compound	space group	theory	HSE06 mean phonon frequency ⟨ω⟩ [cm^-1]	HSE06 zero-point energy [meV per atom]	lowest HSE06 phonon frequency among modes that double the primitive cell (negative if imaginary) [cm^-1]	HSE06 maximum phonon frequency ω_max [cm^-1]
tetragonal Zn₂TeS	No. 115	harmonic phonons in HSE06 (as a correction to r2SCAN's)	162	30.1	48.1	299